Calculated properties

[r2SCAN+D3(BJ)] Cu2ZnSnS3Se (C2): directionally averaged hole effective mass (harmonic mean) = 0.246 mₑ